Simulation summary

## interstitial C near the polar-face SiO2/4H-SiC interfaces, model 3, 3.6 Å into the 4H-SiC from interface 2, the C face, (000-1), of 4H-SiC against SiO2, bonded to 1 C + 3 Si at charge +2, bonded to 1 C + 3 Si at charge -2
HSE06 results
remark: one site in one model; this method missed its lab check
effective U for charge state +1: 0.69 eV

## Al vacancy near the interface of SiO2 on the polar faces of Al0.25Ga0.75N, 0.6 Å into the Al0.25Ga0.75N from interface 1, the metal face, (0001), of Al0.25Ga0.75N against SiO2, at a site bonded to 3 N + 1 O
HSE06 results
remark: one site in one model; includes a wider rearrangement of the stack; the defect moves or rebonds away from this site; not converged with the cell's size; this method missed its lab check
effective U for charge state +2: 0.52 eV

## V_O near an interface of HfO2/SiO2/Si(001), depth 0.1 Å into a-HfO2 from the second SiO2–HfO2 interface (interface 3), mixed 2 Hf + 1 Si coordination
HSE06 results
remark: one site in one model; a lower structure may be missing; this method missed its lab check
effective U for charge state +1: -2.08 eV